DFT results

* reaction Al(EtCp)(CH3)* → Al(EtCp)* + CH3* on Al/Ir-terminated IrAl(110): RPBE//rev-vdW-DF2 (remark: this method puts whole depositions too far uphill) ΔE of reaction with adsorbates at infinite separation -0.18 eV
* amorphous ternary oxide containing gallium and zinc in a mole ratio of 1 to 2, O atom (bonded to 2 Ga and 1 Zn; to 2 Ga without the defect; 3.43 Å from the defect) at an O vacancy holding two H (charge 0; as two H on metals; the missing O was bonded to 2 Ga and 1 Zn; nearest metals Ga at 1.8 Å, Zn at 2.0 Å, Zn at 2.5 Å, Zn at 2.6 Å and Zn at 3.5 Å): r²SCAN (remark: such values missed their lab check; a learned potential made the glass; includes a lasting rearrangement of the glass) ¹⁷O quadrupolar coupling constant C_Q 5.03 MHz, quadrupolar asymmetry parameter ηQ 0.47
* aqueous cleavage of the Ge-Ge bond of GeH2(GeH3)-GeH3 (a cluster model of germanium) by HF with H3O⁺, 3 further explicit waters, etchant at 1 mol/L, its parts already together, an alternative to the lowest path found, dissociative path: ωB97M-V/SMD//B3LYP-D4 (remark: this method missed its lab check; rough, as a constrained structure stands in for a saddle; ωB97M-V's barriers for Ge and SiGe are far above those from measured etch rates) Gibbs free energy barrier at 25 °C (largest rise from the reactants or any preceding minimum) 180.5 kJ/mol
* interstitial Ru in porous organosilicate glass (SiCOH) (methyl:Si ratio 2:3), total charge -1, EF halfway between the band edges, sample mean over cells with the metal at each cell's lowest-energy site: PBEsol on r²SCAN geometries (remark: not checked against measurements; the glass is a bond-switching model) solution energy relative to bulk Ru 6.22 eV, solution energy referenced to the isolated Ru atom -1.54 eV
* N in place of O in a stack of (010) monoclinic HfO2 between (110) Mo electrodes, in m-HfO2, 9.7 Å from the outermost atomic plane of the electrode at interface 1, coordinated by 3 Hf, 9.4×10¹³ cm⁻²: LAK (remark: one site in one model; not checked against measurements) formation energy at the metal gate Fermi level, chemical potentials from N2 and O2 molecules 3.68 eV
* HNMe2 adsorbed on bare Cu2O(111), molecular adsorption, coverage 0.81 nm⁻²: r²SCAN+rVV10 sum of the net atomic Bader charges over the adsorbate 0.14 e, shift in the local vacuum level above the surface upon adsorption -0.86 eV
* gaseous GeCl3(OAc), name: (acetato)trichlorogermane: PBE0-D3(BJ)//ωB97X-D3(BJ) (remark: not checked against measurements) IE_v 10.56 eV, ionization energy (adiabatic) 9.85 eV, VEA 0.39 eV, adiabatic electron affinity (AEA) 1.89 eV, first VDE of the corresponding monoanion 3.59 eV
* amorphous InGaZnO4 of low density (5.24 g/cm³), O atom (neighbours Ga at 1.84 Å (which has 4 O), Ga at 1.85 Å (4 O), In at 2.16 Å (5 O); 2.94 Å from the defect) at an O vacancy (charge 0; the missing O was bonded to 2 Ga and 1 Zn; nearest metals Zn at 1.4 Å, Ga at 1.7 Å, Ga at 2.8 Å, Ga at 3.6 Å and In at 3.7 Å), 1 eV broadening, energy scale calibrated to ZnO's measured peak: r²SCAN with a full core hole (remark: not checked against measurements; a learned potential made the glass) absolute height of the 1st of 2 peaks in the oxygen K-edge absorption spectrum 1.01 Mb, O K-edge absorption cross section at the 2nd of 2 peaks 0.96 Mb
* O at the Σ3 (112)[1-10] symmetric tilt grain boundary in fcc Cu, 1.6 solute atoms per nm²: RPBE (remark: the same calculation in r2SCAN missed its lab check) ΔE_seg of the lowest-energy segregation site vs. the most stable bulk Cu site (negative = favourable) -0.66 eV
* amorphous Al2SiO5, one triplet O2 molecule: transition-state theory on r²SCAN on r²SCAN+rVV10 geometries (remark: not checked against measurements; a learned potential made the glass; the search can miss sites where the gas takes an electron or reacts; uncertain by an order of magnitude or more; a real film may be far more permeable) log10 P (P in mol m⁻¹ s⁻¹ Pa⁻¹, dilute gas, 25 °C, median of 5 cells) -61.9, log10 P (P in mol m⁻¹ s⁻¹ Pa⁻¹, dilute gas, 200 °C, median of 5 cells) -44.8, log10 P (P in mol m⁻¹ s⁻¹ Pa⁻¹, dilute gas, 400 °C, median of 5 cells) -36.1, log10 P (P in mol m⁻¹ s⁻¹ Pa⁻¹, dilute gas, 900 °C, median of 5 cells) -27.2
* amorphous phase of In-Ga-Zn-O with 3:1:2 cation stoichiometry, Zn atom (bonded to 4 O; 3.94 Å from the defect) at interstitial H (charge -1; as a hydroxyl; nearest metals Ga at 2.3 Å, In at 2.7 Å, In at 2.7 Å, Zn at 3.1 Å and In at 3.2 Å): HSE06 on r²SCAN geometries (remark: such values missed their lab check; a learned potential made the glass; metals trap two of the electrons, and in HSE06 such forms are almost never as stable as charge +1; includes a lasting rearrangement of the glass; the sign means little, as η is near 1) ⁶⁷Zn quadrupolar coupling constant C_Q 20.9 MHz
* Langmuir–Hinshelwood step Zn(C2H5)* + RuCl4* → Zn(C2H5)Cl* + RuCl3* on Ru(0001): harmonic transition-state theory on rev-vdW-DF2 (remark: this method missed its lab check on barriers; DFT didn't follow the whole path; a reactant or product has no intact minimum) log₁₀(k1/s⁻¹), forward step, per site with θ = 1 for each adsorbed reactant, T = 200 °C -17.5, log₁₀(k1/s⁻¹), forward step, per site with θ = 1 for each adsorbed reactant, T = 300 °C -12.1, log₁₀(k1/s⁻¹), forward step, per site with θ = 1 for each adsorbed reactant, T = 400 °C -8.3
* monoclinic hafnium oxide (space group P2_1/c), W_{Hf} defect, charge -1, spin 3/2, about C1 symmetry, nucleus: Hf with 7 O at 2.04 to 2.24 Å, 3.15 Å from the atom with the most spin: r²SCAN on HSE06 geometries net unpaired spin inside the atomic Voronoi polyhedron 0.010 electrons
* parallel heterobilayer of PtSe2 on ZrS2 with AbC AbC stacking, site letters run upward, cations lowercase and anions uppercase, layers constrained to equal in-plane lattice constants: optB86b-vdW (remark: not checked against measurements) out-of-plane potential difference (top minus bottom, in vacuum) 39.2 mV, wavenumber of the rigid-layer shear mode 20.4 1/cm, wavenumber of the rigid-layer breathing mode 33.7 1/cm
* elementary step TaHF4* + * → TaF4* + H* on Al3Ta(110) with Al termination: rev-vdW-DF2 (remark: this method missed its lab check) ETS − EIS, with the adsorbed reactant as initial state 0.30 eV
* Σ55 (9-52)[11-2] symmetric tilt grain boundary in bcc Nb: PBEsol (remark: the same calculation in r2SCAN missed its lab check) grain boundary energy 1.348 J/m2
* vapor-phase elimination of atomic Cl from SiCl3(O2CH) to give SiCl2(O2CH): r²SCAN-D4//ωB97X-D3(BJ) (remark: not checked against measurements) 0 K bond dissociation energy 4.62 eV
* sublimation 1/2 Zn2(C6H14NO)2(Et)2(s) → ZnC8H19NO(g) (C6H14NO has SMILES CC([O-])CCN(C)C), molecular crystal in the P-1 structure, primitive cell of 2 formula units: r²SCAN-D4//rev-vdW-DF2 (remark: the same calculation in rev-vdW-DF2 missed its lab check on differences between like compounds; the volume may be wrong, to judge by measurements) E_sub (no ZPE or thermal corrections) 153.0 kJ/mol, ΔH_subl at T = 298 K 148.8 kJ/mol
* GaMe3 adsorbed on α-cristobalite SiO2(101) with 4.9 single silanols per nm², molecular adsorption, coverage 0.61 nm⁻²: r²SCAN+rVV10 (remark: this method missed its lab check) ΔE_ads (negative means binding) -0.81 eV
* wurtzite ZnO (space group P63mc), vacancy of O next to a vacancy of Zn, charge +1, spin 1/2, about C1 symmetry, nucleus: O with 4 Zn at 1.95 to 1.98 Å, 3.02 Å from the atom with the most spin: HSE06 PAW-sphere p spin population of the atom 0.031 electrons
* fcc-Rh bicrystal with interstitial C at the asymmetric Σ27 (1 -4 1)/(-11 -4 5) interface, 35.4° misorientation, ML-potential energy ranking 1 of 129 (1 = lowest energy), solute loading 1.09 atoms per nm²: PBEsol (remark: not checked against measurements) segregation energy, E_seg = E(segregated) − E(most stable site in bulk Rh) -1.14 eV
* elementary step N2H4* + * → NH2NH* + H* on Mo(321): RPBE//rev-vdW-DF2 (remark: not checked against measurements) ΔE of reaction with adsorbates at infinite separation -1.03 eV
* unsupported slab model of β-Ga2O3(-201) built from 6 cation layers of the C2/m crystal, indexed on a 12.2 × 3.0 × 5.8 Å cell, 2×1 cell, with 2 × (O replaced by NH) on each face per 45 Å² cell: one-shot HSE06 on r²SCAN+rVV10 orbitals and geometries (remark: this method missed its lab check; sensitive to the arrangement of H; the k-mesh can miss a band edge) bulk-referenced ionization potential (average of the two surfaces) 7.83 eV
* an O vacancy near the interface of Hf0.5Zr0.5O2/SiO2 on Si(001), 0.9 Å into the amorphous Hf0.5Zr0.5O2 from interface 3, the second interface of SiO2 with Hf0.5Zr0.5O2, at a site bonded to 1 Si + 2 Zr: HSE06 (remark: one site in one model) total spin moment in charge state -1 1 μ_B, minimum cross-vacancy Si-Zr distance, q = -1 2.98 angstrom, largest atomic Hirshfeld spin population, on Zr, charge state -1 0.49 μ_B